DFT results

a (001)-oriented rutile SnO₂ surface (space group P4₂/mnm) (6.5 Å thick) was studied in optB86b-vdW, where its calculated band gap equals 0.7 eV. In experiments on bulk SnO2 (P42/mnm), the band gap is 3.5 eV (approximate). Within r²SCAN+D3(BJ), a sheet of 2H-SnS2 (space group P-3m1) (1 layer) is found to have an ionization potential (IP) of 7.1 eV. Measurements on SnS2 (P-3m1) find an ionisation energy of 6.44 eV (single crystal, 300 K, slight surface contamination, possible band bending, XPS).